Computed values

An In atom (bonded to 6 O; to 4 O without the defect; 2.63 Å from the defect) at interstitial H (charge -1; as a hydroxyl; nearest metals Ga at 2.4 Å, In at 2.6 Å, In at 2.8 Å, Ga at 2.8 Å and In at 2.8 Å) in a-InGaZnO₄ at a low density of 5.53 g/cm³ was studied in r2SCAN meta-GGA (remark: not checked against measurements; a learned potential made the glass; the structure isn't a minimum in HSE06; metals trap two of the electrons, and in HSE06 such forms are almost never as stable as charge +1; includes a lasting rearrangement of the glass; without the cell's charged background, about 0.2 eV higher per unit of positive charge; with the core hole its sign may differ), where its In 1s binding energy shift in the initial-state approximation, relative to the In mean in the pristine film equals -0.67 eV and its In 1s binding energy shift in the initial-state approximation, relative to the same atom without the defect equals -0.41 eV.